Formula, Symmetry, Case, Functional, Result
Ir2B, P42/mnm, (100) surface, r2SCAN, surface energy γ 1.24 J/m^2
Sc2Pt6Zn11, R-3m, -, r2SCAN, formation energy per atom -0.55 eV per atom